First-principles data

r²SCAN predicts that a (01-12)-oriented surface of Al4 C1 N3 Ti8 (P-3m1) has a surface energy γ of 2.12 J/m2.
r²SCAN gives Cs2 F5 Gd1 H1 Na1 (I4mm) a volume per atom of 18.9 Å³ per atom.
r2SCAN+rVV10 gives Ge15 P8 Se1 Te3 (Pm-3n) a magnetic moment of 0.00 μ_B/atom.
r2SCAN+rVV10 predicts that Ge1 Hg1 Se1 (P2_1/m) has a magnetic moment of 0.00 μ_B/atom.
r²SCAN predicts that Al1 Ge14 Si1 (F-43m) has a magnetic moment of 0.00 μ_B/atom.
LDA predicts that Al4 O7 Pb1 (C2/c) (compare: mixture) has a volume V calculated within the local density approximation (LDA) of 12.89 Å³ per atom and an E_f (LDA) of -2.977 eV/atom.
HSE06+D3 gives Cs2 Ge1 Mg1 Se2 Te2 (P-42_1m) a calculated minimum direct band gap of 2.08 eV, a calculated SOC-corrected band gap of 1.82 eV, a theoretical density of 4.92 g/cm³ and a decomposition energy ΔEd (compound minus competing phases) of 47 meV atom⁻¹.
HSE06 predicts that Cu1 In1 Mg2 O16 W4 (C2) has a magnetic moment of 0.00 μ_B/atom.
r²SCAN gives Th3Co3Sb4 (I-43d) a formation energy of -0.71 eV/atom.
r²SCAN predicts that K2 Nb1 O6 Ta1 (P4mm) (gap: HSE06, wavelength: 589, thickness: 500) has a calculated Kane energy parameter of the lowest vertical band-to-band transition of 3.50 eV.
r²SCAN predicts that Co1 Ge2 Th1 (Immm) has a magnetic moment of 0.00 μ_B/atom.
r²SCAN gives Co5 Ir13 Mn2 (P3m1) a theoretical density of 17.93 g/cm³, a decomposition energy ΔEd (compound minus competing phases) of 81 meV atom⁻¹, an atomisation energy per atom of 6.17 eV/atom and an electronic density of states at the Fermi level N(EF) of 0.97 per eV per atom.